Computed values

We ran DFT-HSE06 on Ag₄Pt₂InAl (P-6m2) and found that its bulk modulus K is 110 GPa.
We ran PET-MAD-S 1.6 (machine-learned potential) on Pt4Si3Ge (Pm) (-1% uniaxial strain along [001]) and found that its lowest zone-center optical phonon frequency (negative if imaginary) is -29.75 cm^-1.